Crystal  System  Functional  Remark  Result
a-InGaZnO4 obtained at a quenching rate of 270 K ps⁻¹  O atom (bonded to 3 In and 1 Ga; to 2 In and 1 Ga without the defect; 2.85 Å from the defect) at an O vacancy holding two H (charge 0; as two H on metals; the missing O was bonded to 1 In, 1 Ga and 2 Zn; nearest metals Ga at 1.9 Å, Zn at 2.1 Å, Zn at 3.1 Å, In at 3.3 Å and In at 3.4 Å)  r²SCAN  such values missed their lab check; a learned potential made the glass; includes a lasting rearrangement of the glass; the sign means little, as η is near 1  C_Q (e²qQ/h) of ¹⁷O -3.29 MHz; asymmetry parameter η of the electric field gradient tensor 0.99
a-InZnO (In:Zn = 5:1)  O atom (bonded to 4 In; 3.10 Å from the defect) at interstitial H (charge -1; as a hydroxyl; nearest metals In at 2.5 Å, In at 2.6 Å, In at 2.6 Å, In at 2.7 Å and In at 3.0 Å)  r²SCAN  such values missed their lab check; a learned potential made the glass; it may ionize in a larger cell; metals trap two of the electrons, and in HSE06 such forms are almost never as stable as charge +1; includes a lasting rearrangement of the glass  C_Q (e²qQ/h) of ¹⁷O -3.42 MHz; asymmetry parameter η of the electric field gradient tensor 0.50
amorphous In-Ga-Zn oxide (In:Ga:Zn = 3:1:1)  O atom (bonded to 2 In, 1 Ga and 1 Zn; 3.97 Å from the defect) at an O vacancy (charge 0; the missing O was bonded to 1 In and 2 Ga; nearest metals Ga at 1.6 Å, In at 1.7 Å, Ga at 2.4 Å, Zn at 2.6 Å and In at 3.4 Å)  HSE06 on r2SCAN geometries  such values missed their lab check; a learned potential made the glass; the sign means little, as η is near 1  C_Q (e²qQ/h) of ¹⁷O -3.46 MHz
amorphous In-Ga oxide (In:Ga = 2:1)  O atom (bonded to 4 In; 3.28 Å from the defect) at an O vacancy (charge +2; the missing O was bonded to 3 In and 1 Ga; nearest metals Ga at 2.1 Å, In at 2.4 Å, In at 2.6 Å, Ga at 3.2 Å and In at 3.3 Å)  HSE06 on r2SCAN geometries  such values missed their lab check; a learned potential made the glass  C_Q (e²qQ/h) of ¹⁷O 3.35 MHz
amorphous phase of In-Ga-Zn-O with 4:1:1 cation stoichiometry  O atom (bonded to 2 In and 1 Ga; 3.63 Å from the defect) at an O vacancy holding two H (charge 0; as two H on metals; the missing O was bonded to 4 In; nearest metals In at 2.2 Å, In at 2.2 Å, In at 2.2 Å, In at 2.3 Å and In at 3.7 Å)  LAK on r2SCAN geometries  such values missed their lab check; a learned potential made the glass; includes a lasting rearrangement of the glass  C_Q (e²qQ/h) of ¹⁷O 4.89 MHz
a-InGaO (In:Ga = 1:1)  O atom (bonded to 4 In and 1 Ga; 3.11 Å from the defect) at an O vacancy holding one H (charge -1; as H on metal; the missing O was bonded to 4 In; nearest metals In at 2.1 Å, In at 2.3 Å, In at 2.3 Å, In at 2.6 Å and Ga at 3.1 Å)  HSE06 on r2SCAN geometries  such values missed their lab check; a learned potential made the glass; it may ionize in a larger cell; metals trap two of the electrons, and in HSE06 such forms are almost never as stable as charge +1; the sign means little, as η is near 1  C_Q (e²qQ/h) of ¹⁷O -1.84 MHz
amorphous phase of In-Ga-Zn-O with 1:3:2 cation stoichiometry  O atom (bonded to 1 In and 2 Ga; 2.66 Å from the defect) at interstitial H (charge +1; as a hydroxyl; nearest metals Ga at 2.4 Å, Ga at 2.5 Å, Ga at 2.5 Å, Ga at 2.7 Å and In at 3.2 Å)  r²SCAN  such values missed their lab check; a learned potential made the glass  C_Q (e²qQ/h) of ¹⁷O 5.42 MHz; asymmetry parameter η of the electric field gradient tensor 0.59
a-InGaO (In:Ga = 3:1)  O atom (bonded to 2 In and 1 Ga; 3.70 Å from the defect) at interstitial H (charge +1; as a hydroxyl; nearest metals Ga at 2.3 Å, In at 2.6 Å, In at 2.8 Å, In at 3.0 Å and In at 3.0 Å)  HSE06 on r2SCAN geometries  such values missed their lab check; a learned potential made the glass  C_Q (e²qQ/h) of ¹⁷O 4.72 MHz
amorphous phase of In-Ga-Zn-O with 10:1:1 cation stoichiometry  O atom (bonded to 4 In at 2.11 to 2.35 Å) (the lower in coupling of 2 such), quenched structure 4, no defects  r²SCAN  such values missed their lab check; a learned potential made the glass  C_Q (e²qQ/h) of ¹⁷O 2.46 MHz; asymmetry parameter η of the electric field gradient tensor 0.31
amorphous phase of In-Ga-Zn-O with 2:2:1 cation stoichiometry  O atom (bonded to 3 In at 2.04 to 2.14 Å), quenched structure 8, no defects  r²SCAN  such values missed their lab check; a learned potential made the glass  C_Q (e²qQ/h) of ¹⁷O 5.04 MHz; asymmetry parameter η of the electric field gradient tensor 0.46
amorphous In2O3  O atom (neighbours In at 2.07 Å (which has 4 O), In at 2.13 Å (5 O), In at 2.16 Å (5 O); 2.73 Å from the defect) at an O vacancy holding two H (charge 0; as two H on metals; the missing O was bonded to 4 In; nearest metals In at 2.0 Å, In at 2.1 Å, In at 2.9 Å, In at 3.2 Å and In at 3.6 Å)  LAK on r2SCAN geometries  such values missed their lab check; a learned potential made the glass; the structure isn't a minimum in HSE06  C_Q (e²qQ/h) of ¹⁷O 5.12 MHz; asymmetry parameter η of the electric field gradient tensor 0.40
amorphous Ga-Zn oxide (Ga:Zn = 1:5)  O atom (bonded to 2 Ga and 1 Zn; 2.81 Å from the defect) at interstitial H (charge -1; as a hydroxyl; nearest metals Zn at 2.5 Å, Zn at 2.6 Å, Zn at 2.7 Å, Zn at 3.0 Å and Zn at 3.0 Å)  LAK on r2SCAN geometries  such values missed their lab check; a learned potential made the glass; it may ionize in a larger cell; metals trap two of the electrons, and in HSE06 such forms are almost never as stable as charge +1  C_Q (e²qQ/h) of ¹⁷O 5.06 MHz
amorphous phase of In-Ga-Zn-O with 2:1:3 cation stoichiometry  O atom (bonded to 2 In and 2 Zn; 2.75 Å from the defect) at an O vacancy (charge +2; the missing O was bonded to 2 In and 1 Zn; nearest metals Zn at 2.1 Å, In at 2.2 Å, In at 2.3 Å, In at 3.3 Å and Zn at 3.5 Å)  HSE06 on r2SCAN geometries  such values missed their lab check; a learned potential made the glass  C_Q (e²qQ/h) of ¹⁷O -1.62 MHz
amorphous phase of In-Ga-Zn-O with 3:1:2 cation stoichiometry  O atom (bonded to 2 In and 2 Zn; 3.52 Å from the defect) at interstitial H (charge -1; as H on metal; nearest metals In at 1.8 Å, In at 2.0 Å, In at 2.8 Å, In at 3.0 Å and In at 3.4 Å)  HSE06 on r2SCAN geometries  such values missed their lab check; a learned potential made the glass; usually not the lowest form at this charge; includes a lasting rearrangement of the glass  C_Q (e²qQ/h) of ¹⁷O -1.69 MHz
amorphous In-Ga oxide (In:Ga = 1:2)  O atom (bonded to 2 In and 2 Ga at 1.92 to 2.32 Å), defect-free, quenched sample 2  LAK on r2SCAN geometries  such values missed their lab check; a learned potential made the glass  C_Q (e²qQ/h) of ¹⁷O 3.12 MHz
amorphous In-Zn oxide (In:Zn = 1:2)  O atom (bonded to 1 In and 3 Zn; 3.10 Å from the defect) at an O vacancy (charge 0; the missing O was bonded to 1 In and 3 Zn; nearest metals In at 1.9 Å, Zn at 2.0 Å, Zn at 2.5 Å, Zn at 2.6 Å and Zn at 3.3 Å)  LAK on r2SCAN geometries  such values missed their lab check; a learned potential made the glass; the structure isn't a minimum in HSE06; includes a lasting rearrangement of the glass  C_Q (e²qQ/h) of ¹⁷O 2.67 MHz